Computed values

- YTaNbGe2 [F222]: SOGGA (remark: doubtful: it includes the strain energy of another functional's geometry) enthalpy of mixing ΔH_mix from the I4/mmm end members YTa2Ge2 and YNb2Ge2 -0.206 meV/atom